Simulation summary

## a-InGaZnO4 at a low density of 4.75 g/cm³, Zn atom (bonded to 4 O at 1.90 to 2.16 Å) (the lower in coupling of 2 such), pristine structure from quench run 1
HSE06 on r²SCAN geometries results
remark: such values missed their lab check; a learned potential made the glass
nuclear quadrupole coupling constant C_Q of ⁶⁷Zn: 26.8 MHz